Simulation summary

Calculations on NiZrF6 (space group Fm-3m, #225) (+1.5% biaxial strain in the (001) plane, other dimensions held) with PBE0-1/3 yield a theoretical bandgap energy of 8.95 eV.
With DFT-r2SCAN, we obtain for In4Ga2As3Sb3 (space group P3m1, #156) (+0.5% uniaxial strain along [1-100]) an energy difference ΔE with respect to the unstrained lattice of 0.165 meV per atom and an applied uniaxial stress (σ > 0 for tension) of 0.351 GPa.
Calculations on Ga4PN2Sb (space group Pm, #6) with DFT-HSE06 yield a theoretical bandgap energy of 0.00 eV.
Calculations on Fe4HfSi3 (space group P4/mmm, #123) (-3% biaxial strain in the (001) plane, other dimensions held) with MS-PBEl yield a theoretical bandgap energy of 0.00 eV.